* near-interfacial V_O defect with one S atom added, a-SiO₂ on a-InGaZnO₄, 0.7 angstroms inside the InGaZnO₄ (amorphous) from interface 2: HISS (remark: one site in one model; a metastable level in HSE06; the glass itself may hold the carrier; the same calculation in HSE06 missed its lab check) trap energy E_T − E_V for the +2/+1 transition, with respect to the a-InGaZnO₄ valence band 3.33 eV
* nitrogen substituting for oxygen near the interface of amorphous Al₂O₃ on amorphous InGaZnO₄, site with 1 Al, 1 Ga and 1 In neighbors in amorphous InGaZnO₄, 0.6 Å away from interface 2: TASK (remark: one site in one model; the glass itself may hold the carrier; not converged with the cell's size; the same calculation in HSE06 missed its lab check) trap energy E_T − E_V for the +1/0 transition, with respect to the a-InGaZnO₄ valence band 0.95 eV